triclinic C24H15BiF6O8S8 (space group P-1) / SevenNet-l3i5+D3(BJ) (machine-learned potential) / B_0 13 GPa
TaWNiAl (space group F-43m) / DFT (PBEsol) / heat of formation 0.00 eV/atom
orthorhombic Ag7In (space group Fmmm) / DFT (r2SCAN) / ρ_calc 10.15 g cm⁻³ / average nearest-neighbor distance ⟨d_NN⟩ 2.907 Å / length of lattice vector a 5.884 Å / cell length b 8.255 Å / lattice parameter c 11.72 Å / mean distance d_avg of the 12 nearest atoms from the In site 2.939 Å
monoclinic Ag2Cu2Pt3 (space group C2/m) / EAM (force field) / lowest optical phonon frequency at Γ (imaginary shown as negative) 80.76 cm-1
monoclinic IrMoNi (space group P21/m) / SevenNet-l3i5 (machine-learned potential) (remark: doubtful: it relaxed to a cell whose proportions differ from the given one's by over 8%) / arithmetic mean of the Voigt and Reuss shear moduli 37.51 GPa / Hill Young's modulus E_H 107.6 GPa / Poisson's ratio ν_H in the Hill approximation 0.434 / speed of sound (longitudinal, polycrystalline) 4.787 km/s / S-wave velocity of the polycrystalline material 1.631 km/s / Θ_D (elastic) 231.2 K
orthorhombic GePb3S4 (space group Pmn21) / PET-MAD-S 1.6 (machine-learned potential) / lowest optical phonon frequency at Γ (imaginary shown as negative) -115.0 cm-1
monoclinic B4N2PSb (space group Cm), (100) biaxial strain, ε_∥ = -3%, ε_⊥ = 0 / r2SCAN+rVV10 (remark: doubtful) / ΔE vs. the undeformed cell 30.86 meV per atom
hexagonal BiGeRb (space group P63mc) / DFT (PBEsol) / B_0 25 GPa
Ni5AgCu4In2 (space group Cm) / DFT (r2SCAN) / heat of formation 0.06 eV/atom
monoclinic FeKSe2 (space group C2/c), under biaxial strain of +1.5% in the (001) plane / hybrid DFT (HSE06) / net magnetic moment μ 0.00 μB per atom
rhombohedral ordered Mg0.5Zn0.5S0.75Se0.25 (space group R-3m) / PET-OMat-S (machine-learned potential) / cell volume per atom 18.0 Å³/atom
monoclinic Ge2SSe5Sn (space group Cm) / SCAN+rVV10 (remark: doubtful) / electron band mass 0.32 m0
trigonal CaCdO4Zn2 (space group P3m1) / DFT (r2SCAN) / ρ_calc 5.013 g cm⁻³ / average nearest-neighbor distance ⟨d_NN⟩ 2.049 Å / length of lattice vector a 3.456 Å / lattice parameter c 11.12 Å / mean distance d_avg of the 4 nearest atoms from the Ca site 2.184 Å
rhombohedral Al3CrHg2O8 (space group R-3m) / hybrid DFT (HSE06) / largest single-site spin moment (m_max) 2.923 μB
BaSrCuP2 (space group Cmc21), -1% biaxial strain in the (001) plane / PET-OMAD-S (machine-learned potential) / ΔE vs. the undeformed cell 1.928 meV per atom / average in-plane normal stress (+ tensile, − compressive) -1.143 GPa
rhombohedral CdPb4S2Se3 (space group R-3m) / MS-PBEl (remark: doubtful: it includes the strain energy of another functional's geometry) / heat of formation -0.46 eV/atom